Computed values

non-crystalline S-Sb-Ge-Si (24 at.% Sb, 19 at.% Ge and 14 at.% Si, balance S) | r2SCAN+D3 (remark: a learned potential made the glass) | ΔEf -0.259 eV atom⁻¹
non-crystalline Si-La-O (cation ratio Si:La = 57:43) | r²SCAN (remark: a learned potential made the glass) | zero-frequency dielectric constant 11.9
non-crystalline Sn-In-Mg-O (cation ratio Sn:In:Mg = 58:24:18) | r²SCAN (remark: a learned potential made the glass) | zero-frequency dielectric constant 15.7
non-crystalline Ge-Te-As-Se (24 at.% Te, 17 at.% As and 13 at.% Se, balance Ge) | r2SCAN+rVV10 (remark: a learned potential made the glass) | density 5.218 g cm⁻³ | elastic modulus 34.8 GPa | CN_avg 3.11 | average bond length 2.562 angstrom | energy of formation 0.0293 eV atom⁻¹
non-crystalline Si-P-O (cation ratio Si:P = 77:23) | r²SCAN (remark: a learned potential made the glass) | zero-frequency dielectric constant 4.09
non-crystalline Ti-Al-O (cation ratio Ti:Al = 52:48) | r²SCAN (remark: a learned potential made the glass) | zero-frequency dielectric constant 18.4
non-crystalline Al-Sn-In-Ga-O (cation ratio Al:Sn:In:Ga = 31:30:24:15) | r2SCAN+rVV10 (remark: a learned potential made the glass) | density 5.579 g cm⁻³ | elastic modulus 123 GPa | average number of nearest neighbors per cation 5.21 | average bond length 1.992 angstrom | energy of formation -2.22 eV atom⁻¹
non-crystalline Se-Ga-Ge-Te (28 at.% Ga, 22 at.% Ge and 15 at.% Te, balance Se) | r2SCAN with HSE06's shift (remark: a learned potential made the glass; this method failed a lab check: Tauc gap, between like materials) | calculated optical band gap (Tauc) 0.972 eV
amorphous Zn41Sn26Al25Ga8 oxide | r2SCAN+rVV10 (remark: a learned potential made the glass) | density 5.355 g cm⁻³ | elastic modulus 122 GPa | average number of nearest neighbors per cation 4.80 | average bond length 1.961 angstrom | energy of formation -2.09 eV atom⁻¹
amorphous Si57B33Al10 oxynitride with 16% N | r²SCAN (remark: a learned potential made the glass) | zero-frequency dielectric constant 4.09
non-crystalline (La0.5Y0.5)2O3 | r2SCAN+rVV10 (remark: a learned potential made the glass) | density 5.630 g cm⁻³ | elastic modulus 88.9 GPa | average number of nearest neighbors per cation 6.09 | average bond length 2.364 angstrom | energy of formation -3.71 eV atom⁻¹
amorphous Hf54Ba46 oxide | r2SCAN+rVV10 (remark: a learned potential made the glass) | density 7.018 g cm⁻³ | elastic modulus 62.6 GPa | average number of nearest neighbors per cation 6.15 | average bond length 2.420 angstrom | energy of formation -3.49 eV atom⁻¹
non-crystalline Se-Sb-As (34 at.% Sb and 13 at.% As, balance Se) | r2SCAN with HSE06's shift (remark: a learned potential made the glass) | index of refraction at 1550 nm 3.392
amorphous Al58Si42 oxynitride with 35% N | r2SCAN+rVV10 (remark: a learned potential made the glass) | density 2.948 g cm⁻³ | elastic modulus 160 GPa | average number of nearest neighbors per cation 4.15 | average bond length 1.772 angstrom | energy of formation -2.37 eV atom⁻¹
non-crystalline Se-Ge-P (23 at.% Ge and 9 at.% P, balance Se) | r2SCAN with HSE06's shift (remark: a learned potential made the glass) | index of refraction at 1550 nm 2.499
amorphous Si52Ca48 oxynitride with 19% N | r2SCAN+rVV10 (remark: a learned potential made the glass) | density 2.871 g cm⁻³ | elastic modulus 84.1 GPa | average number of nearest neighbors per cation 5.03 | average bond length 2.097 angstrom | energy of formation -2.83 eV atom⁻¹
amorphous Sn69Mg21In10 oxide | r²SCAN (remark: a learned potential made the glass) | zero-frequency dielectric constant 14.0
non-crystalline Al-Zn-P-B-O (cation ratio Al:Zn:P:B = 32:25:23:20) | r2SCAN+rVV10 (remark: a learned potential made the glass) | density 3.110 g cm⁻³ | elastic modulus 71.6 GPa | average number of nearest neighbors per cation 4.03 | average bond length 1.720 angstrom | energy of formation -2.56 eV atom⁻¹
glassy Hf0.87La0.13O0.95N0.66 | r²SCAN (remark: a learned potential made the glass) | zero-frequency dielectric constant 24.1
amorphous Al84Si16 oxide | r²SCAN (remark: a learned potential made the glass) | zero-frequency dielectric constant 7.81
amorphous Al50Hf33Y17 oxide | r2SCAN with HSE06's shift (remark: a learned potential made the glass) | calculated optical band gap (Tauc) 5.68 eV | index of refraction at 633 nm 1.895
amorphous Si61C39 at 2.537 g/cm³ | r2SCAN with HSE06's shift (remark: a learned potential made the glass; this method failed a lab check: refractive index) | index of refraction at 633 nm 3.309
non-crystalline (Al0.92Sc0.08)2O3 | r2SCAN+rVV10 (remark: a learned potential made the glass) | density 3.200 g cm⁻³ | elastic modulus 156 GPa | average number of nearest neighbors per cation 4.65 | average bond length 1.837 angstrom | energy of formation -3.27 eV atom⁻¹
non-crystalline Si0.484C0.253N0.263:H (5 at.% H, 2.540 g/cm3) | r²SCAN (remark: a learned potential made the glass) | zero-frequency dielectric constant 9.53
amorphous Sb23Ge18As13Te37.7Se8.3 | r2SCAN+D3 (remark: a learned potential made the glass) | calculated electronic band gap ignoring tail states 1.07 eV
non-crystalline Ta-Ti-O (cation ratio Ta:Ti = 75:25) | r2SCAN with HSE06's shift (remark: a learned potential made the glass) | calculated optical band gap (Tauc) 4.36 eV | index of refraction at 633 nm 2.172
non-crystalline Ge-Te-As (34 at.% Te and 31 at.% As, balance Ge) | r2SCAN with HSE06's shift (remark: a learned potential made the glass; this method failed a lab check: Tauc gap, between like materials) | calculated optical band gap (Tauc) 0.297 eV
non-crystalline Se-Te-Sb-Ge (28 at.% Te, 19 at.% Sb and 13 at.% Ge, balance Se) | r2SCAN+rVV10 (remark: a learned potential made the glass) | density 5.095 g cm⁻³ | elastic modulus 18.4 GPa | CN_avg 2.54 | average bond length 2.614 angstrom | energy of formation -0.103 eV atom⁻¹
amorphous In79Zn15Mg6 oxide | r2SCAN with HSE06's shift (remark: a learned potential made the glass) | index of refraction at 633 nm 2.136
amorphous As36Se59S5 | r2SCAN with HSE06's shift (remark: a learned potential made the glass; this method failed a lab check: Tauc gap, between like materials) | calculated optical band gap (Tauc) 1.46 eV
non-crystalline Hf31.4Al7.9O32.8N27.9 | r2SCAN+rVV10 (remark: a learned potential made the glass) | density 9.061 g cm⁻³ | elastic modulus 172 GPa | average number of nearest neighbors per cation 5.64 | average bond length 2.096 angstrom | energy of formation -2.67 eV atom⁻¹
non-crystalline Si35.3Ca5.7O24.2N34.8 | r²SCAN (remark: a learned potential made the glass) | zero-frequency dielectric constant 8.15